Calculated properties

crystal & space group & system & functional & remark & density of states within about 0.4 eV of the Fermi level [states/eV per atom] \\
\hline
CuPt-type Ga$_{2}$AsSb & - & tin replacing antimony, 25% Sn-doped & PBE & - & 0.159 \\
TaNbMo$_{2}$P$_{4}$ & Amm2, orthorhombic & - & PBE & doubtful: it relaxed to a cell whose proportions differ from the given one's by over 8% & 0.438 \\
rock-salt TiN & Fm-3m & Hf substituting for Ti, 1 in 16 & PBE & - & 0.408 \\
HfZrN2 & P4/nmm & - & PBEsol & - & 0.303 \\
Hf$_{2}$Zr$_{3}$CN$_{4}$ & Cm, monoclinic & - & LDA & - & 0.298 \\
Nb3Ga2 & P4/mbm & Hf substituting for Nb (4-fold site), 1 in 18 & PBE & - & 0.459 \\
InAlAsSb & R3m & neutral Al vacancy, 28-atom cell & revTPSS & - & 0.385 \\
Ti$_{3}$HfCN$_{3}$ & R3m, rhombohedral & bismuth replacing hafnium, 1 in every 4 substituted & r²SCAN+SOC & - & 0.348 \\